Computed values

Compound	Case	Functional	Remark	Result
Cl adsorbed on clean Pt(110), coverage 6.9 nm⁻²	0.87 nm² cell	r²SCAN+rVV10	from a provisional projection; its electronic state is in doubt; r2SCAN+rVV10's magnetism here may be an artefact	mean ICOHP per Cl-Pt bond, added Cl with 2 Pt neighbors -2.14 eV; avg. Cl-Pt bond order from ICOBI, added Cl on 2 Pt 0.33
GaN(10-10), with one NH2 on each top Ga and one H on each top N	etch step *Ga + *NH2 + HBr(g) → *Ga-Br + NH3(g) (HBr turning NH2 into NH3), 0.99 nm² cell	r²SCAN+rVV10	not checked against measurements	energy of the separated products relative to the separated reactants -1.07 eV; energy of reaction for the most favourable site examined, with reactants and products at infinite separation -1.21 eV
gas-phase dissociation InMe(NMe3) → In(NMe3) + CH3	-	r²SCAN-D4//ωB97X-D3(BJ)	not checked against measurements	dissociation energy at 0 K 2.09 eV
aqueous cleavage of the Si-Si bond of Si(BH3⁻)(SiH3)(OH)-SiH3 (a cluster model of silicon with boron) by OH⁻	3 further explicit waters, etchant at 1 mol/L, associative path	DLPNO-CCSD(T)/CBS//B3LYP-D4 plus ωB97M-V/SMD solvation	this method missed its lab check; continuum solvation is poor at so high a charge	ΔG‡ at 25 °C (maximum rise in G from the reactants or any prior minimum) 82.6 kJ/mol; log10 of the Eyring rate constant per bond (s⁻¹) at 25 °C and 1 M etchant -1.7
RuO4* → RuO3* + O* on Ru(0001) already carrying 5.9 × 10¹⁴ CO/cm²	1.02 nm² cell	rev-vdW-DF2	this method missed its lab check on clean surfaces' barriers; the clean surface's value is doubtful	change in transition-state energy from the clean surface, with both energies relative to the gas 0.55 eV
H12Si108 model of a-Si:H with 10% H	reaction Si-Si + H2O → Si-OH + H-Si of one molecule with one Si-Si bond, at one 2.43 Å bond picked for a low transition state and for a low product, with the attacked Si bonded to 4 Si, and the leaving Si to 4 Si at angles of 62°, 91° and 119° to the bond, before the molecule comes	r²SCAN+rVV10	a learned potential made the glass	Bader charge on Si at the site of attack -0.12 e; atoms-in-molecules (AIM) net charge of the leaving silicon -0.11 e
amorphous SiO2 with 4.1 OH per nm²	reaction MeSO3H → O3SMe* + H* (by O-H scission, opening one of the surface's Si-O bonds; MeSO3H = methanesulfonic acid), 1.45 nm² cell	ωB97M-V//r²SCAN+rVV10	r2SCAN+rVV10 missed its lab check on barriers; a lower path may exist; one patch of a glass that a learned potential made; the slab has a lower form	E_TS − E_IS, with the adsorbed state as initial state (IS) 1.29 eV; ΔE_TS (vs. separated reactants) 0.04 eV
CuAu-type LiBi	-	LAK	not checked against measurements	(ρ₀λ)_a, constant mean free path 8.41 ×10⁻¹⁶ Ω m²; ρ₀λ product along c (constant mean free path approximation) 16.4 ×10⁻¹⁶ Ω m²; product of bulk resistivity and electron mean free path, averaged over current directions, with constant mean free path 10.0 ×10⁻¹⁶ Ω m²
surface decomposition of SiI3* to SiI2* + I* on the Si termination of NbSi2(10-12)	-	harmonic transition-state theory on optB88-vdW//rev-vdW-DF2	the same calculation in rev-vdW-DF2 missed its lab check on barriers; the surface itself rearranges	log10 k_b (s⁻¹ per site, unit coverages) at 300 °C 7.7
OH-terminated a-InGaZnO4 (rearranged) after substitution of Br for 0.9 OH per nm²	1.16 nm² cell	r²SCAN+rVV10	one patch of a glass that a learned potential made	VBM of the upper half of the slab vs. vacuum -7.06 eV; LUMO energy of the top half of the slab with respect to the vacuum level -4.72 eV
gaseous Hf(MeCp)(NMe2)	name: (dimethylamido)(methylcyclopentadienyl)hafnium	B2GP-PLYP-D3(BJ)//ωB97X-D3(BJ)	a ground state's spin is unsure	E(triplet) − E(singlet) 0.16 eV
single gas-phase pair of neutral Ni and La atoms	lowest electronic state found, relative to the separate atoms	scalar-relativistic PBE0	not checked against measurements	V(r = 1.3 Å) 29.42 eV; V(r = 1.4 Å) 16.69 eV; V(r = 1.5 Å) 8.751 eV; V(r = 1.6 Å) 3.874 eV; V(r = 1.8 Å) -0.738 eV; V(r = 2 Å) -2.281 eV